Simulation summary

| Compound | Space group | Theory | Remark | Net magnetic moment [μB/atom] |
|---|---|---|---|---|
| Zr$_{2}$Pt$_{3}$Zn intermetallic | #123 | r2SCAN | - | 0.00 |
| ordered Zr$_{0.5}$Ti$_{0.5}$C | #227 | r2SCAN | - | 0.00 |
| Mn$_{2}$F$_{3}$ (manganese fluoride) | #164 | r2SCAN+U | - | 0.00 |
| zinc-blende InP | #216 | r2SCAN+rVV10 | - | 0.00 |
| Al3SbSe4 | P21/m | r2SCAN+rVV10 | - | 0.00 |
| Co3 F4 O1 | #63 | r2SCAN+U | - | 0.00 |
| MgRu intermetallic | #123 | r2SCAN | the magnetic order is undecided | 0.00 |
| C2CrGd | Amm2 | r2SCAN | - | 0.00 |